When SnCO3 in No. 62 is calculated with r2SCAN, the hole effective mass along b is 0.67 m_e, the c-axis hole effective mass is 1.8 m_e and the hole effective mass along the a axis is 5.1 m_e.
We ran r2SCAN on Ca3Sc2HfAs6 in No. 12 and found that its wavelength of the dip in reflectivity is 400 nm and its R at the reflectance dip is 25 %.
When Ra2AgO3 in No. 71 is calculated with r2SCAN, the imaginary part of the interband dielectric function at 0.5 eV is 0.00, the imaginary part of the interband dielectric function at 0.75 eV is 0.00, the imaginary part of the interband dielectric function at 1 eV is 0.00, the imaginary part of the interband dielectric function at 1.25 eV is 0.01, the imaginary part of the interband dielectric function at 1.5 eV is 0.11 and the imaginary part of the interband dielectric function at 2 eV is 0.94.
When MgMnTi2O6 in No. 146 is calculated with r2SCAN+U, the m_e* is 7.50 m_e.
We ran r2SCAN on SrZn3 in No. 63 and found that its unscreened intraband plasma energy is 4.81 eV, its minimum unscreened plasma energy over polarizations is 3.47 eV, its first (lowest) plasmon energy is 10.46 eV, its negative of the ratio of the real to the imaginary part of the permittivity at 633 nm is 0.39, its solar absorptance α_s (opaque) is 37 % and its luminous transmittance T_lum for a 10 nm thin film is 31 %.
We ran r2SCAN+rVV10 on YMgScSe4 in No. 74 and found that its effective mass of electrons along the crystallographic b axis is 0.50 m_e, its effective electron mass in the a direction is 0.52 m_e and its electron effective mass along the c axis is 0.53 m_e.
We ran r2SCAN on Sr2InGaS5 in No. 36 and found that its indium electric field gradient (V_zz) is 3.18 ×10²¹ V/m², its EFG asymmetry parameter η at the In site is 0.14, its unsigned quadrupole coupling constant (QCC) of In is 59.4 MHz, its highest-frequency In NQR line is 9.89 MHz, its gallium electric field gradient (V_zz) is -4.01 ×10²¹ V/m² and its EFG asymmetry parameter η at the Ga site is 0.67.
When CdZnSn2As4 in I-4 is calculated with HSE06, the calculated band gap E_g is 0.51 eV.